DFT results

SG4 run on cubic LiVRuSi [F-43m] (remark: doubtful: the gap is so narrow that the bands may be crossed or inverted) finished: calculated minimum direct energy gap = 0.868 eV
MS-B86bl run on tetragonal Co2NiGa [P4/mmm], using the Pt2NiGa cell parameters finished: magnetic moment per atom = 0.87 μB per atom